First-principles data

monoclinic Hf2N2O [#12], (100) surface, 11.1 Å film | DFT (r2SCAN) | VBM depth below vacuum 4.90 eV
wurtzite CdSe [#186], (10-10) surface, 7.6 Å film | hybrid DFT (HSE06) | VBM depth below vacuum 6.26 eV; vs experiment: CdSe (wurtzite, P63mc): ionisation energy = 6.62 eV (photothreshold)